Simulation summary

Q: What does PET-MAD-S 1.6 (machine-learned potential) give for Al6PAs2Sb3 (Cm)?
A: The modulus of rigidity (Hill average) is 33.15 GPa, the Young's modulus (Voigt–Reuss–Hill average) is 83.89 GPa, the ν (Hill average) is 0.265, the calculated Vickers hardness (empirical relation) is 5.006 GPa, the longitudinal sound velocity vl (polycrystalline) is 5.213 km/s and the transverse sound velocity vt of the polycrystalline aggregate is 2.947 km/s.

Q: What does PBEsol give for Ba3SiSe (Imma)?
A: The modulus of rigidity (Hill average) is 8.52 GPa, the Young's modulus (Voigt–Reuss–Hill average) is 23.05 GPa, the ν (Hill average) is 0.353, the longitudinal sound velocity vl (polycrystalline) is 3.008 km/s and the transverse sound velocity vt of the polycrystalline aggregate is 1.433 km/s.

Task: estimate the PET-OMat-S (machine-learned potential) result for AgZrMg2 (I4/mmm).
Answer: modulus of rigidity (Hill average) 26.99 GPa, Young's modulus (Voigt–Reuss–Hill average) 71.45 GPa, elastic tensor component C11 130.9 GPa, elastic tensor component C12 13.37 GPa, elastic tensor component C13 59.20 GPa and elastic tensor component C33 82.25 GPa

Q: What does PET-OMat-S (machine-learned potential) give for TlAg2RbSe2 (P-3m1)?
A: The modulus of rigidity (Hill average) is 13.39 GPa, the Young's modulus (Voigt–Reuss–Hill average) is 34.71 GPa, the elastic tensor component C11 is 65.43 GPa, the elastic tensor component C12 is 32.52 GPa, the elastic tensor component C13 is 16.50 GPa and the elastic tensor component C33 is 27.19 GPa.

Experiment gives ZrTe5 (Cmcm) a Young's modulus of 110 GPa (orthorhombic, single crystal, 298 K, approximate value, flexural, vibrating reed).
Q: What does rVV10 give for ZrTe5 (Cmcm)?
A: The modulus of rigidity (Hill average) is 8.38 GPa, the Young's modulus (Voigt–Reuss–Hill average) is 22.58 GPa and the ν (Hill average) is 0.348.

Q: What does SevenNet-0 (machine-learned potential) give for Ru2Mg2O7 (Fd-3m)?
A: The modulus of rigidity (Hill average) is 65.32 GPa, the Young's modulus (Voigt–Reuss–Hill average) is 171.3 GPa, the elastic tensor component C11 is 245.5 GPa, the elastic tensor component C12 is 103.8 GPa, the elastic tensor component C44 is 61.87 GPa and the ν (Hill average) is 0.311.

Q: What does LDA give for ZnCa2O3 (Immm)?
A: The modulus of rigidity (Hill average) is 47.94 GPa, the Young's modulus (Voigt–Reuss–Hill average) is 129.2 GPa, the ν (Hill average) is 0.347, the longitudinal sound velocity vl (polycrystalline) is 6.750 km/s and the transverse sound velocity vt of the polycrystalline aggregate is 3.264 km/s.

Task: estimate the Stillinger-Weber (force field) result for Zn8S6TeSe (Pm).
Answer: modulus of rigidity (Hill average) 31.83 GPa, Young's modulus (Voigt–Reuss–Hill average) 85.41 GPa, ν (Hill average) 0.342, longitudinal sound velocity vl (polycrystalline) 5.435 km/s, transverse sound velocity vt of the polycrystalline aggregate 2.666 km/s and Debye temperature from elastic wave velocities 321.2 K

Task: estimate the PET-OMat-S (machine-learned potential) result for TiMoFe2As4 (Pm).
Answer: modulus of rigidity (Hill average) 62.06 GPa, Young's modulus (Voigt–Reuss–Hill average) 158.7 GPa, ν (Hill average) 0.278, longitudinal sound velocity vl (polycrystalline) 5.236 km/s, transverse sound velocity vt of the polycrystalline aggregate 2.902 km/s and Debye temperature from elastic wave velocities 384.9 K

Q: What does r2SCAN+D3(BJ) give for C8H12Se4 (P-1)?
A: The modulus of rigidity (Hill average) is 2.99 GPa, the Young's modulus (Voigt–Reuss–Hill average) is 8.12 GPa and the ν (Hill average) is 0.355.

Q: What does SevenNet-0 (machine-learned potential) give for HgPbTe2 (C2/m)?
A: The modulus of rigidity (Hill average) is 10.52 GPa, the Young's modulus (Voigt–Reuss–Hill average) is 27.34 GPa, the ν (Hill average) is 0.299, the longitudinal sound velocity vl (polycrystalline) is 2.146 km/s, the transverse sound velocity vt of the polycrystalline aggregate is 1.149 km/s and the Debye temperature from elastic wave velocities is 117.3 K.

Q: What does MACE-MPA-0 (machine-learned potential) give for Ga2ZnTa (P4/mmm)?
A: The modulus of rigidity (Hill average) is 55.23 GPa, the Young's modulus (Voigt–Reuss–Hill average) is 147.3 GPa, the elastic tensor component C11 is 206.5 GPa, the elastic tensor component C12 is 110.9 GPa, the elastic tensor component C13 is 120.9 GPa and the elastic tensor component C33 is 208.2 GPa.

Task: estimate the MACE-MPA-0 (machine-learned potential) result for Ir8Si (I4/mmm) (cell parameters taken from Ni8Si).
Answer: modulus of rigidity (Hill average) 392.0 GPa, Young's modulus (Voigt–Reuss–Hill average) 1067 GPa, elastic tensor component C11 1826 GPa, elastic tensor component C12 921.7 GPa, elastic tensor component C13 1066 GPa and elastic tensor component C33 1732 GPa

Task: estimate the PET-OMat-S (machine-learned potential) result for V4CoSe8 (C2/m).
Answer: modulus of rigidity (Hill average) 19.20 GPa, Young's modulus (Voigt–Reuss–Hill average) 50.78 GPa, ν (Hill average) 0.322, longitudinal sound velocity vl (polycrystalline) 3.439 km/s, transverse sound velocity vt of the polycrystalline aggregate 1.762 km/s and Debye temperature from elastic wave velocities 222.3 K

Q: What does MACE-MPA-0 (machine-learned potential) give for Ni5Pd (C2/m)?
A: The modulus of rigidity (Hill average) is 85.24 GPa, the Young's modulus (Voigt–Reuss–Hill average) is 224.1 GPa, the ν (Hill average) is 0.314, the longitudinal sound velocity vl (polycrystalline) is 5.783 km/s, the transverse sound velocity vt of the polycrystalline aggregate is 3.010 km/s and the Debye temperature from elastic wave velocities is 440.9 K.

Task: estimate the PET-MAD-S 1.6 (machine-learned potential) result for Sn2Ba4SO7 (C2/m).
Answer: modulus of rigidity (Hill average) 43.74 GPa, Young's modulus (Voigt–Reuss–Hill average) 112.6 GPa, ν (Hill average) 0.286, longitudinal sound velocity vl (polycrystalline) 4.920 km/s, transverse sound velocity vt of the polycrystalline aggregate 2.692 km/s and Debye temperature from elastic wave velocities 339.2 K

Q: What does PET-OMat-S (machine-learned potential) give for CdTi2I4 (C2/m) (remark: doubtful: it relaxed to a cell whose proportions differ from the given one's by over 8%)?
A: The modulus of rigidity (Hill average) is 5.68 GPa, the Young's modulus (Voigt–Reuss–Hill average) is 13.82 GPa, the ν (Hill average) is 0.215, the longitudinal sound velocity vl (polycrystalline) is 1.864 km/s, the transverse sound velocity vt of the polycrystalline aggregate is 1.123 km/s and the Debye temperature from elastic wave velocities is 110.3 K.

Q: What does PBEsol give for BaAl2In2O7 (P63/m) (at 4.5 GPa)?
A: The modulus of rigidity (Hill average) is 60.09 GPa, the Young's modulus (Voigt–Reuss–Hill average) is 159.4 GPa, the elastic tensor component C11 is 228.1 GPa, the elastic tensor component C12 is 121.3 GPa and the elastic tensor component C13 is 102.5 GPa.

Q: What does MACE-MPA-0 (machine-learned potential) give for GaIn3P3Sb (Amm2)?
A: The modulus of rigidity (Hill average) is 26.81 GPa, the Young's modulus (Voigt–Reuss–Hill average) is 70.33 GPa, the ν (Hill average) is 0.311, the calculated Vickers hardness (empirical relation) is 4.049 GPa, the longitudinal sound velocity vl (polycrystalline) is 4.520 km/s and the transverse sound velocity vt of the polycrystalline aggregate is 2.366 km/s.

Task: estimate the SevenNet-0 (machine-learned potential) result for Na2SO3 (P2_1/c).
Answer: modulus of rigidity (Hill average) 13.57 GPa, Young's modulus (Voigt–Reuss–Hill average) 35.54 GPa, ν (Hill average) 0.310, longitudinal sound velocity vl (polycrystalline) 4.378 km/s, transverse sound velocity vt of the polycrystalline aggregate 2.298 km/s and Debye temperature from elastic wave velocities 320.7 K

Q: What does MACE-MPA-0 (machine-learned potential) give for SnAlZr6C2 (Fm-3m)?
A: The modulus of rigidity (Hill average) is 65.34 GPa, the Young's modulus (Voigt–Reuss–Hill average) is 167.9 GPa, the elastic tensor component C11 is 213.0 GPa, the elastic tensor component C12 is 88.48 GPa, the elastic tensor component C44 is 67.49 GPa and the ν (Hill average) is 0.285.

Q: What does EAM (force field) give for Au15Pt (P-6m2)?
A: The modulus of rigidity (Hill average) is 28.63 GPa, the Young's modulus (Voigt–Reuss–Hill average) is 81.21 GPa, the elastic tensor component C11 is 211.8 GPa, the elastic tensor component C12 is 155.2 GPa, the elastic tensor component C13 is 131.8 GPa and the elastic tensor component C33 is 230.5 GPa.

Q: What does EAM (force field) give for Au2Mo (Immm)?
A: The modulus of rigidity (Hill average) is 27.60 GPa, the Young's modulus (Voigt–Reuss–Hill average) is 78.10 GPa, the ν (Hill average) is 0.415, the longitudinal sound velocity vl (polycrystalline) is 3.477 km/s, the transverse sound velocity vt of the polycrystalline aggregate is 1.326 km/s and the Debye temperature from elastic wave velocities is 173.2 K.

Q: What does PBEsol give for AlCd4Ca5 (P4/mmm)?
A: The modulus of rigidity (Hill average) is 23.12 GPa, the Young's modulus (Voigt–Reuss–Hill average) is 57.26 GPa, the elastic tensor component C11 is 52.66 GPa, the elastic tensor component C12 is 28.36 GPa, the elastic tensor component C13 is 28.36 GPa and the elastic tensor component C33 is 52.80 GPa.